Simulation summary

We ran DD-PBE0 on HSE06 geometries on an In-on-Hf substitution neighboring a Sn-on-Hf substitution in m-HfO2 (charge 0, spin 1/2, about C1 symmetry, nucleus: Sn with 7 O at 2.03 to 2.44 Å, part of the defect, 5.22 Å from the atom with the most spin) (remark: a lower, rearranged state exists) and found that its integrated spin magnetization in the atom's Voronoi volume is 0.000 electrons.
When Ti on Si's site next to interstitial N in 4H-SiC (space group P63mc) (4H polytype, charge 0, spin 1/2, on the quasi-cubic site of Si, about Cs symmetry, nucleus: Si with 1 N at 1.67 Å and 3 C at 1.85 to 1.86 Å, 1.67 Å from the atom with the most spin) is calculated with PBEsol on HSE06 geometries, the integrated spin magnetization in the atom's Voronoi volume is 0.007 electrons.